Simulation summary

[MACE-MPA-0 (machine-learned potential)] LiBiF4 (I41/a), (001) surface, 11.2 Å film: surface energy = 0.5 J/m²
[PET-MAD-S 1.6 (machine-learned potential)] Au2AgZn (R-3m): volume = 17 Å^3/atom
[r²SCAN] Ge11Si (C2), As substituting for Ge (site 1 of 6), 1 in 44: a = 12.70 Å, unit-cell edge length b = 5.668 Å, cell length c = 8.013 Å, average bond length at the dopant site (4 nearest neighbors) = 2.511 Å, ΔV/V (per-atom volumes) = 1.104 %
[TM] Nb3N2 (R-3c): electronic DOS in a window of about ±0.2 eV centered on the Fermi energy = 0.510 states/eV per atom
[r²SCAN+SOC] Mg4Ag6InHg (P2/m): electronic DOS in a window of about ±0.4 eV centered on the Fermi energy = 0.233 states/eV per atom
[HSEsol] Co2AlSi2 (P-3m1), Ge dopant on a Co site, 1 in 12: electronic DOS in a window of about ±0.4 eV centered on the Fermi energy = 0.146 states/eV per atom
[rVV10] ordered Ga0.25Al0.75As0.5Sb0.5 (R3m), neutral vacant Al site (site 3 of 3), 32-atom cell, from the pure elements (remark: doubtful: it includes the strain energy of another functional's geometry): formation energy = 1.7 eV
[r²SCAN] perovskite InCrO3, (100) surface, 10.7 Å film (remark: not the ground state): magnetization M = 0.6 μB per atom
[HSE06] V8W5 (R-3m): electronic DOS in a window of about ±0.4 eV centered on the Fermi energy = 0.499 states/eV per atom
[r²SCAN] Sc3RhNi2 (P4/mmm), (101) surface, 9.0 Å film: work function φ = 3.5 eV
[r²SCAN] Ag2Zn2Sn (P4/mbm), Li dopant on a Zn site, 1 in 12: ΔE_sub = -0.7 eV
[r²SCAN] InGeS3, Zn dopant on an In site in a sheet, 1 in 8 (remark: doubtful: the cells may be in different spin or electronic states, so their differences needn't come from the stated change): computed widest gap in the density of states around E_F = 2.001 eV
[HSE06] In6As5Sb (C2), neutral vacant As site (site 3 of 5), 36-atom cell: computed widest gap in the density of states around E_F = 0.553 eV, computed E_gap (HOMO-LUMO) = 0.000 eV
[r²SCAN] Ti2TaMo6 (C2/m): shortest interatomic distance d_min = 2.673 Å
[LDA] InS (indium monosulfide) (R-3m), 2D slab, 4 layers: hole conductivity effective mass (directional harmonic mean) = 5.095 m0
[r²SCAN] ordered Li2MgSi0.5Ge0.5 (Cmm2), neutral vacant Mg site (site 3 of 3), 32-atom cell: max. displacement of host atoms = 1.073 Å
[HSE06] tetragonal BaO2 (I4/mmm), Sc substituting for Ba, 5% Sc: a = 3.807 Å, cell length c = 6.831 Å, average bond length at the dopant site (10 nearest neighbors) = 2.540 Å, ΔV/V (per-atom volumes) = -0.305 %
[MGGAC] PdTl2Cl6 (Fm-3m): hole conductivity effective mass (directional harmonic mean) = 1.480 m0
[BEEF-vdW] ordered BaMg0.25Cd0.75 (Im-3m): volume = 40 Å^3/atom
[HSEsol] Ag2BiO3 (Pnn2), Au substituting for Ag (3-fold site), 1 in 8: computed E_gap (HOMO-LUMO) = 2.060 eV
[r²SCAN] LaPtGe2 (Cmcm): volume = 21 Å^3/atom
[r²SCAN] ZrAuIn (F-43m), (110) surface, 20.4 Å film: work function φ = 4.1 eV
[MS-B86bl] PdNiGe (P4/nmm): electronic DOS in a window of about ±0.4 eV centered on the Fermi energy = 0.221 states/eV per atom
[HSE06] Zr2Ti3NbN6 (Pmm2), neutral vacant Zr site (site 2 of 2), 48-atom cell, from the pure elements (remark: doubtful: it includes the strain energy of another functional's geometry): formation energy = 3.2 eV
[r²SCAN] Zr3S (I-4), (110) surface, 15.2 Å film: mean nearest-neighbour (NN) spacing = 2.681 Å, separation of the film's two opposite outermost atomic planes = 13.52 Å, shortest interatomic distance d_min = 2.606 Å
[r²SCAN+D3(BJ)] HfS2 (Fd-3m): volume = 23 Å^3/atom
[HSE06] IrCo7Ni2 (C2/m), (100) surface, 6.2 Å film: electronic DOS in a window of about ±0.2 eV centered on the Fermi energy = 0.347 states/eV per atom, spin polarization around the Fermi energy = -24.37 %, largest on-site spin moment = 2.122 μB
[mTASK] Mn3Ir2Pt10Ga (P4mm), middle pair: electronic DOS in a window of about ±0.4 eV centered on the Fermi energy = 0.650 states/eV per atom, spin polarization around the Fermi energy = 13.34 %, cell spin magnetic moment = 13.31 μB, largest on-site spin moment = 4.359 μB
[HSE06] Sc4Pd2NiZn (R-3m), (11-20) surface, 11.5 Å film: electronic DOS in a window of about ±0.2 eV centered on the Fermi energy = 0.598 states/eV per atom
[HSE06] CdSn3Te4 (P4/mmm), (110) surface, 9.3 Å film (remark: doubtful): computed lowest direct bandgap = 0.871 eV [lab value: CdSn3Te4 (rock salt, Fm-3m): optical gap = 0.8 eV (film, direct, optical transmittance)]
[rVV10] ordered NbSe1.5Te0.5 (P-6m2): electronic DOS in a window of about ±0.4 eV centered on the Fermi energy = 0.824 states/eV per atom
[HSE06] Ge2Si3C5 (Imm2): electronic DOS in a window of about ±0.2 eV centered on the Fermi energy = 0.097 states/eV per atom